Simulation summary

Calculations on a surface O atom (bonded to 2 Hf, and to Al of the adsorbate; 0.6 Å below the adsorbate-free surface's top heavy atom) beside the adsorbed product of the step O-H* + AlCl3 → O-AlCl2* + HCl on hydroxylated monoclinic HfO2(001), with 7.6 bridging OH per nm² (coverage 0.95 per nm²) with r²SCAN on r²SCAN+rVV10 geometries (remark: the product may have lower forms) yield a Bader charge of O (ground state) of -1.45 e and a Bader charge of O (with the core hole, counting its charge) of -0.85 e.
With TASK, we obtain for H_i near the SiO2/Si0.5Ge0.5(001) interface, Si0.5Ge0.5 strained to Si (distance from interface 1 8.6 Å into Si0.5Ge0.5, charge +1 structure bonded to 1 Ge + 1 Si, charge -1 structure bonded to 1 Si) (remark: one site in one model; includes a wider rearrangement of the stack; the same calculation in HSE06 missed its lab check) a transition level above valence band of Si0.5Ge0.5 (+1/-1) of 0.14 eV.
With DFT (PBEsol), we obtain for the band of the Ta-N stretch of N bonded to two C and Ta (2 modes per cell) at the reacting site after the step Ta(NMe2)5 → Ta(NMe2)4* + NMe2* on clean (0001) surface of ruthenium (cell area 1.0 nm²) (remark: such values missed their lab check in r2SCAN+rVV10; another conformer than in r2SCAN+rVV10; the product may have lower forms) a harmonic wavenumber (intensity-weighted mean) of 326 cm-1.
With r²SCAN+rVV10, we obtain for the reaction Si-O + H2 → Si-H + H-O of one molecule with one Si-O bond in amorphous ZrSiO4 (at one 1.67 Å bond picked for a low product, with the attacked Si bonded to 4 O, and the leaving O to 1 Si and 2 Zr at angles of 98° and 105° to the bond, with the molecule beside it, before it reacts) (remark: a learned potential made the glass) a distance from the attacked Si to the leaving O of 1.67 Å, a distance from the attacked Si to the molecule's attacking H of 2.90 Å, a distance from the molecule's attacking H to the transferred H of 0.75 Å and a distance from the leaving O to the transferred H of 2.94 Å.